PET-OMat-S (machine-learned potential) predicts that a neutral Zn vacancy (site 5 of 5) in ZnS [Cm] (30-atom cell, Zn-rich) has a defect formation enthalpy ΔHf of 3.91 eV.